Simulation summary

| formula | space group | functional | result |
|---|---|---|---|
| Br1 Cl3 V1 | P2$_{1}$/m, monoclinic | DFT-HSE06 | sizes of the largest moments within atomic spheres (V) 0.89 μB |
| Au1 Si1 Y1 | P$\bar{6}$m2, hexagonal | DFT-r2SCAN | unscreened plasma energy of free electrons 4.56 eV; least unscreened plasma energy over polarisations 4.42 eV; lowest plasmon 14.17 eV; plasmonic quality −ε1/ε2 at 633 nm 0.54; sunlight absorbed by an opaque piece 49 %; daylight through a 10 nm film 52 % |